Computed values

Within r2SCAN, Ge2AsP3 (Pnma) is found to have a net magnetic moment μ of 0.00 μB/atom.
Within HSE06, BeLi4P2 (R3m) is found to have a volume per atom of 12.9 Å³ per atom.